[DFT (PBEsol)] HgZn₂S₃ in P2₁, no. 4, (110) surface, 7.6 Å film: electron affinity χ = 4.18 eV
[optB88-vdW] ceria (cerium dioxide), (111) surface, 12.5 Å film: electron affinity χ = 5.27 eV [experimental value: CeO2 (Fm-3m): electron affinity 4 eV (from conduction band minimum versus vacuum)]
[WC] Al₂BAs₃ in Imm2, no. 44, (010) surface, 11.4 Å film: electron affinity χ = 4.06 eV
[DFT (r2SCAN)] TlInTiF₆ in Cm, no. 8, (010) surface, 9.1 Å film: electron affinity χ = 3.98 eV
[DFT (r2SCAN)] WSTe, atomically thin sheet (remark: doubtful): electron affinity χ = 4.60 eV
[DFT (PBEsol)] Sc₃NO₃ in P2₁/m, no. 11, (010) surface, 4.7 Å film: electron affinity χ = 2.95 eV
[hybrid DFT (HSE06)] NbSe₂I₂, atomically thin sheet: electron affinity χ = 3.79 eV
[DFT-LDA] tetragonal scheelite BVO, (101) surface, 9.3 Å film: electron affinity χ = 3.91 eV
[DFT (r2SCAN)] Rb2KTcO4 in I-4, (100) surface, 9.5 Å film: electron affinity χ = 2.58 eV
[PBEsol+D3(BJ)] SrSnF₆ in Fm-3m, no. 225, (001) surface, 4.4 Å film: electron affinity χ = 3.27 eV
[HISS+SOC] AgBiSF₂ in Cmcm, no. 63, (100) surface, 7.6 Å film: electron affinity χ = 3.43 eV
[WC] pseudo-scheelite CsO₄I, (001) surface, 7.2 Å film: electron affinity χ = 3.69 eV
[mBEEF] Fr₂Zn₂Te₃ in C2/m, no. 12, (010) surface, 6.7 Å film (remark: doubtful: the cell's symmetry or starting geometry may have kept it from a lower structure): electron affinity χ = 2.44 eV
[hybrid DFT (HSE06)] Si₃Ge₂Sn in I-4m2, no. 119, (100) surface, 6.0 Å film, hydrogen-capped: electron affinity χ = 3.21 eV
[hybrid DFT (HSE06)] ordered InP₀.₆As₀.₄ in C2, no. 5, (100) surface, 18.8 Å film: electron affinity χ = 3.37 eV
[HISS] MoO2 in Fm-3m, (111) surface, 8.5 Å film: electron affinity χ = 3.46 eV
[HSE12s] RbKAg₂Te₂ in P-3m1, no. 164, (11-20) surface, 7.1 Å film: electron affinity χ = 2.72 eV
[HSEsol] KIrS2 in R-3m, (11-20) surface, 7.4 Å film: electron affinity χ = 2.82 eV
[hybrid DFT (HSE06)] Y2Sc4Sn3O2 in I4/mmm, (101) surface, 8.5 Å film: electron affinity χ = 2.81 eV
[hybrid DFT (HSE06)] Ag₂SiSeTe₂ in Cmc2₁, no. 36, (010) surface, 7.4 Å film: electron affinity χ = 3.82 eV
[r2SCAN+D3(BJ)] Ag₄SiSe₄ in Cm, no. 8, (010) surface, 8.8 Å film: electron affinity χ = 5.16 eV
[hybrid DFT (HSE06)] MgSnGe2O6 in R3, sheet, 3 layers (remark: doubtful): electron affinity χ = 2.53 eV
[DFT (r2SCAN)] Cs2CeI6 in Fm-3m, (111) surface, 6.8 Å film: electron affinity χ = 5.07 eV
[DFT (r2SCAN)] magnesium metasilicate post-perovskite, (110) surface, 7.7 Å film: electron affinity χ = 2.77 eV
[DFT (r2SCAN)] SrPtTeO₆ in P312, no. 149, (11-20) surface, 10.5 Å film: electron affinity χ = 5.12 eV
[HSE06@PBE] In₂AlAs₃ in Imm2, no. 44, (010) surface, 12.6 Å film: electron affinity χ = 3.77 eV
[r2SCAN+rVV10+SOC] CsAuC2 in P4/mmm, (110) surface, 16.7 Å film: electron affinity χ = 2.91 eV
[r2SCAN+D3(BJ)-ATM+SOC] YAuSi in P6₃mc, no. 186, (11-20) surface, 4.3 Å film: electron affinity χ = 3.98 eV
[WC] BaTeS₃ in Pnma, no. 62, (001) surface, 16.5 Å film: electron affinity χ = 2.78 eV
[HISS] MgV₄S₈ in F-43m, no. 216, (001) surface, 9.7 Å film (remark: doubtful: the cells may be in different spin or electronic states, so their differences needn't come from the stated change): electron affinity χ = 5.50 eV
[WC] Zn3Sb2 in P-1, (100) surface, 8.4 Å film: electron affinity χ = 3.73 eV
[hybrid DFT (HSE06)] Ag₂GeSTe₂ in Cmc2₁, no. 36, (010) surface, 3.6 Å film: electron affinity χ = 3.48 eV